r2SCAN meta-GGA run on interstitial N at the coincidence interface of Si-terminated CoSi2(111) with β-Si3N4(0001), one impurity atom per 0.49 nm², near-coincidence match of 4:1 surface cells, in-plane rotation 0°, misfit accommodated by straining Si3N4 -1.2% and -1.2% (remark: not checked against measurements; an idealized interface, with no sites tried inside the Si3N4; may not be fully relaxed; the fracture surfaces are metastable; includes a transfer of charge that parted faces wouldn't have) finished: E_seg,FS (interstitial site in bulk CoSi2, solute on the Si3N4 fracture surface, negative if favourable) = -0.82 eV